Computed values

intergranular aluminum diffusion along the Σ3(111)[1-10] symmetrical tilt boundary in fcc iridium / RPBE (remark: the same calculation in r2SCAN missed its lab check) / E_m of the substitutional Al–Ir vacancy pair along [1-10]: 2.24 eV / E_m of the substitutional Al–Ir vacancy pair along [11-2]: 2.24 eV